Simulation summary

r2SCAN+rVV10 run on substrate-free HfO2 film with a thickness of 6 cation layers, cut parallel to the (111) plane of the polar Pca21 crystal, polar along c, added OH⁻/H⁺ ion pairs at 1 per 45 Å² cell, anion on the positive face and cation on the negative (remark: not checked against measurements) finished: tensile surface stress along the 7.11 Å in-plane lattice vector (compression negative) = 5.60 N/m, surface stress f⊥ (perpendicular to the 7.11 Å cell edge, positive for tension) = 3.07 N/m, magnitude of the surface shear stress along the 7.11 Å cell edge = 0.07 N/m